Within optB88-vdW//rev-vdW-DF2, CH$_{3}$NCCH$_{2}$/Ni$_{2}$Al$_{3}$(10$\bar{1}$1) (Al-terminated) (remark: the same calculation in rev-vdW-DF2 missed its lab check on binding energies) is found to have a ΔG$_{ads}$ (harmonic approximation, 200 °C, 10 Pa) of -1.81 eV, a ΔG$_{ads}$ (harmonic approximation, 300 °C, 10 Pa) of -1.52 eV and a ΔG$_{ads}$ (harmonic approximation, 400 °C, 10 Pa) of -1.22 eV.

Within r2SCAN+rVV10//rev-vdW-DF2, cyclo[C(CH$_{3}$)CH$_{2}$CH$_{2}$CH$_{2}$CH] on D0₂₃ ZrAl$_{3}$(110) with Al termination (remark: the same calculation in rev-vdW-DF2 missed its lab check on binding energies) is found to have a ΔG$_{ads}$ (harmonic approximation, 200 °C, 10 Pa) of 0.50 eV, a ΔG$_{ads}$ (harmonic approximation, 300 °C, 10 Pa) of 0.78 eV and a ΔG$_{ads}$ (harmonic approximation, 400 °C, 10 Pa) of 1.05 eV.